PBEsol run on HfTaN2 (Amm2), Zr_Hf (site 2 of 2), 8.33% Zr-doped finished: density of states within about 0.4 eV of the Fermi level = 0.322 states/eV per atom
LDA run on MoN (P63/mmc), neutral O interstitial, under -0.8% of biaxial strain in the (0001) plane, 32-atom cell finished: density of states within about 0.4 eV of the Fermi level = 0.391 states/eV per atom
LDA run on TaMoSe3Te (P3m1), Sb_Te, 1/4 substitution finished: density of states within about 0.4 eV of the Fermi level = 0.397 states/eV per atom
PBEsol run on MoRe3S4Te4 (R3m), Bi_Mo, 1/4 substitution finished: density of states within about 0.4 eV of the Fermi level = 0.298 states/eV per atom
TPSS run on cubic Laves phase NbCr2, Nb_Cr^{×}, simulation box of 24 atoms (remark: doubtful: the average over energy may be far from the value at the Fermi level itself, and can even change the other way) finished: density of states within about 0.4 eV of the Fermi level = 0.957 states/eV per atom
PBEsol run on Zr3Ta2C5 (R-3m) finished: density of states within about 0.4 eV of the Fermi level = 0.263 states/eV per atom
PBE run on copper gallium disulfide (Cm), P_S (next to 3 Cu and 1 Ga), 1-in-16 doping, with -1% equibiaxial strain parallel to (10-10) finished: density of states within about 0.4 eV of the Fermi level = 0.191 states/eV per atom
r2SCAN+rVV10 run on PtPdGeSi (P21/m) finished: density of states within about 0.4 eV of the Fermi level = 0.254 states/eV per atom
PBEsol run on Ta2CuAl (Pmmm) finished: density of states within about 0.4 eV of the Fermi level = 0.558 states/eV per atom
GFN1-xTB (tight binding) run on NbWS4 (P-6m2), Bi_Nb, 1/4 substitution (remark: doubtful: it relaxed to a cell whose proportions differ from the given one's by over 8%) finished: density of states within about 0.4 eV of the Fermi level = 0.391 states/eV per atom
PBE run on Zr3CN2 (P-3m1), N_C^{×}, simulation box of 24 atoms finished: density of states within about 0.4 eV of the Fermi level = 0.299 states/eV per atom
rev-vdW-DF2 run on hcp Re (P63/mmc), neutral H interstitial, 48-atom cell finished: density of states within about 0.4 eV of the Fermi level = 0.778 states/eV per atom